DFT results

HISS run on InGaZnO₄ (IGZO) (#10), tin-vacancy pair (Sn_Ga–V_O), ordered-cation cell, O site, neighbours 2 Ga + 2 Zn, d_avg = 1.99 Å, M = 0 μB (q = +3), M = 1 μB (q = +2), metastable at q = +3 (remark: one charge is never the lowest (negative U); the pair isn't bound at some charges) finished: generalised configuration coordinate offset ΔQ between the +3 and +2 charge states = 5.39 amu^½ Å, largest atom displacement on changing charge state, +3/+2 = 0.39 Å
DD-PBE0 on HSE06 geometries run on ordered Hf₀.₅Zr₀.₅O₂ (#7), carbon-vacancy pair (C_O–V_O), polar orthorhombic phase, Hf and Zr in alternate (001) planes, charge +3, spin 1/2, on the O site with 1 Hf and 2 Zr at a mean 2.11 Å and the O site with 2 Hf and 1 Zr at a mean 2.11 Å, about C1 symmetry, nucleus: Zr with 6 O at 2.04 to 2.28 Å and 1 C at 2.27 Å, 2.27 Å from the atom with the most spin finished: quadrupolar coupling constant of ⁹¹Zr = -63.7 MHz, spin-up minus spin-down electron count in the atom's Voronoi cell = 0.053 electrons
rev-vdW-DF2 run on the reaction Ti(C6H6)2(g) + 4 SiHCl3(g) → TiSi2(s) + 2 C6H6(g) + 2 SiCl4(g) + 4 HCl(g) (remark: this method missed its lab check, putting depositions too far uphill) finished: electronic energy of reaction = 1.40 eV, ΔG at 200 °C with each gas at 1 bar = -0.31 eV, ΔG at 300 °C with each gas at 1 bar = -0.66 eV, ΔG at 400 °C with each gas at 1 bar = -1.00 eV
r2SCAN+rVV10 run on monoclinic ZrO₂, space group P21/c, doped with boron (6.25% of cation sites) and containing 1.56% compensating oxygen vacancies, fully relaxed, single Zr₃₀B₂O₆₃ SQS (remark: not checked against measurements) finished: calculated band gap (counting any defect levels) = 4.15 eV